With HSE06, we obtain for Ga₅AlAgSr (#99) a mean density of states in a window of roughly ±0.4 eV centred on EF of 0.240 states/eV per atom.
Calculations on In₂Lu₆S₁₁O (#1) with r2SCAN yield a formation enthalpy of -1.98 eV atom⁻¹.
Calculations on the AlZr₂N(112̄0) surface (#166) (6.4-Å-thick slab) with r2SCAN yield a mean density of states in a window of roughly ±0.2 eV centred on EF of 0.546 states/eV per atom.
With r²SCAN+D3(BJ), we obtain for the Ga₂MgGeO₆(010) surface (#15) (10.4-Å-thick slab) an ionization potential (IP) of 7.79 eV.